First-principles data

HSE06 hybrid DFT gives Nb$_{3}$Si$_{2}$ (P4/mbm, no. 127) a calculated band gap of 0.00 eV.
HSE06 hybrid DFT gives ZrNb5C4 (P3m1) a calculated band gap of 0.00 eV.
MS2 predicts that GeSb$_{3}$ (R$\bar{3}$m, no. 166) (on the lattice of SnSb3) has a calculated band gap of 0.00 eV.
DFT-LDA gives K$_{4}$Cu$_{2}$AsSb (Amm2, no. 38) (-3% uniaxial strain along [100]) a calculated band gap of 0.96 eV.